one-shot HSE06 on r2SCAN+rVV10 orbitals and geometries run on a free-standing (011) film of 8 cation layers cut from monoclinic (P21/c) Hf0.5Zr0.5O2, Hf and Zr in alternate planes, with 1 × (O replaced by 2 F) on each face per 38 Å² cell (remark: not checked against measurements; the k-mesh can miss a band edge) finished: ionization energy of the surface with the higher vacuum level = 8.99 eV, ionization energy of the surface with the lower vacuum level = 8.96 eV, electron affinity χ on the side with the higher vacuum level = 3.44 eV, electron affinity of the surface with the lower vacuum level = 3.41 eV, computed band-gap energy (counting any surface states) = 5.5 eV
HSE06 on r2SCAN+rVV10 geometries run on free-standing rutile (P42/mnm) TiO2(100) slab with 8 cation layers, unpassivated (remark: this method missed its lab check; the k-mesh can miss a band edge) finished: ionization energy from the bulk VBM averaged over both surfaces = 8.46 eV
HSE06 on r2SCAN+rVV10 geometries run on free-standing (110) film of 5 cation layers cut from zinc blende (F-43m) GaN, orientation given in the axes of a 4.5 × 4.5 × 4.5 Å cell, both faces clean (remark: not checked against measurements; the k-mesh can miss a band edge) finished: ionisation potential averaged over the two faces = 6.42 eV, Eea averaged over the two sides = 3.70 eV, computed band-gap energy (counting any surface states) = 2.7 eV
HSE06 on r2SCAN+rVV10 geometries run on a free-standing (101) film of 6 cation layers cut from polar orthorhombic (Pca21) ZrO2, polar axis c, with 3 H2O taken up on each face and 1 × (H⁺ taken off on the positive face and H⁺ added on the negative face) per 37 Å² cell (remark: this method missed its lab check; sensitive to the arrangement of H; the k-mesh can miss a band edge) finished: ionisation energy I from bulk Ev at the surface with positive bound charge = 7.52 eV, bulk-based ionization potential (IP) of the negative polar face = 6.14 eV
r2SCAN+rVV10 run on a free-standing (101) film of 4 cation layers cut from polar orthorhombic (Pca21) HfO2, polar axis c, with 3 H2O taken up on each face and 1 × (H⁺ taken off on the positive face and H⁺ added on the negative face) per 36 Å² cell (remark: the same calculation in HSE06 missed its lab check; sensitive to the arrangement of H; the k-mesh can miss a band edge) finished: ionisation energy I from bulk Ev at the surface with positive bound charge = 6.80 eV, bulk-based ionization potential (IP) of the negative polar face = 5.65 eV
r2SCAN+rVV10 run on cubic MgO (110) slab model (rock salt, Fm-3m, 10 cation layers, no substrate), 2×2 slab model with a 50 Å² cross section, 2 HF added to each of its two faces (remark: not checked against measurements; sensitive to the arrangement of H; the k-mesh can miss a band edge) finished: ionisation potential averaged over the two faces = 6.69 eV, Eea averaged over the two sides = 2.31 eV, computed band-gap energy (counting any surface states) = 4.4 eV
r2SCAN+rVV10 run on substrate-free HfO2 film 6 cation layers thick, cut parallel to the (-111) plane of the monoclinic P21/c crystal, bare slab, 2 La_Hf + 1 V_O per 44 Å² cell, La in the 2nd cation layer (remark: not checked against measurements; the k-mesh can miss a band edge) finished: vacuum level on the side nearer the dopants minus the valence band edge energy = 6.01 eV, E_vac − E_VBM at the far surface = 6.84 eV, EA (surface nearest the dopants) = 2.82 eV, surface electron affinity on the side of the slab furthest from the dopant atoms = 3.65 eV, computed band-gap energy (counting any surface states) = 3.2 eV
r2SCAN+rVV10 run on a free-standing (100) film of 6 cation layers cut from θ (C2/m) Al2O3, indexed on a 11.8 × 2.9 × 5.6 Å cell, 2×1 cell, with 2 NH3 taken up on each face per 33 Å² cell (remark: not checked against measurements; some molecules are loosely bound and turn easily; sensitive to the arrangement of H; the k-mesh can miss a band edge) finished: ionisation potential averaged over the two faces = 5.04 eV, Eea averaged over the two sides = 0.93 eV, computed band-gap energy (counting any surface states) = 4.1 eV
one-shot HSE06 on r2SCAN+rVV10 orbitals and geometries run on free-standing rutile (P42/mnm) GeO2(110) slab with 2 cation layers, unpassivated (remark: not checked against measurements; the k-mesh can miss a band edge) finished: ionisation potential averaged over the two faces = 9.35 eV, Eea averaged over the two sides = 5.64 eV, computed band-gap energy (counting any surface states) = 3.7 eV
r2SCAN+rVV10 run on vacuum-separated HfO2 (001) slab containing 6 cation planes and constructed from the non-centrosymmetric orthorhombic structure (space group Pca2_1), polarization along c, 1×2 surface cell, positive and negative polar surfaces bearing 2 OH⁻ and 2 H⁺ respectively, Nd-doped (2 on Hf sites, with 1 O vacancy, per 52 Å² cell), dopants in the surface cation layer on the positive side (remark: not checked against measurements; sensitive to the arrangement of H; the k-mesh can miss a band edge; 4f levels left out) finished: ionisation energy EI on the P+ side = 6.07 eV, ionisation energy at the polarisation's negative face = 5.39 eV, electron affinity E_vac − EC on the side with positive bound polarization charge = 2.32 eV, electron affinity (negative polarization face) = 1.65 eV, computed band-gap energy (counting any surface states) = 3.7 eV
one-shot HSE06 on r2SCAN+rVV10 orbitals and geometries run on substrate-free HfO2 film 6 cation layers thick, cut parallel to the (001) plane of the monoclinic P21/c crystal, 2×1 cell, bare, doped with 1 Si for Hf per 53 Å² cell, dopants in the outermost cation layer (remark: not checked against measurements; includes a lasting rearrangement of the host; the k-mesh can miss a band edge) finished: vacuum level on the side nearer the dopants minus the valence band edge energy = 8.51 eV, E_vac − E_VBM at the far surface = 7.67 eV, EA (surface nearest the dopants) = 3.63 eV, surface electron affinity on the side of the slab furthest from the dopant atoms = 2.78 eV, computed band-gap energy (counting any surface states) = 4.9 eV
one-shot HSE06 on r2SCAN+rVV10 orbitals and geometries run on vacuum-separated ZrO2 (100) slab containing 6 cation planes and constructed from the non-centrosymmetric orthorhombic structure (space group Pca2_1), polar axis c, 1×2 cell, bare, doped with 2 Al for Zr and 1 O vacancy per 51 Å² cell, dopants in the middle layers (remark: not checked against measurements; includes the doped film's leaving its phase; the k-mesh can miss a band edge) finished: ionization energy of the surface with the higher vacuum level = 8.36 eV, ionization energy of the surface with the lower vacuum level = 8.12 eV, electron affinity χ on the side with the higher vacuum level = 3.30 eV, electron affinity of the surface with the lower vacuum level = 3.06 eV, computed band-gap energy (counting any surface states) = 5.1 eV
one-shot HSE06 on r2SCAN+rVV10 orbitals and geometries run on free-standing β-Ga2O3 (-201) slab (C2/m phase) with 6 cation layers, Miller indices referred to a 12.2 × 3.0 × 5.8 Å cell, 2×1 surface cell, 2 HF adsorbed per 45 Å² cell on each surface (remark: this method missed its lab check; sensitive to the arrangement of H; the k-mesh can miss a band edge) finished: ionization energy from the bulk VBM averaged over both surfaces = 7.93 eV
r2SCAN+rVV10 run on cubic ZnO (110) slab model (rock salt, Fm-3m, 12 cation layers, no substrate), unpassivated (remark: not checked against measurements; the k-mesh can miss a band edge) finished: ionisation potential averaged over the two faces = 5.30 eV, Eea averaged over the two sides = 4.70 eV, computed band-gap energy (counting any surface states) = 0.6 eV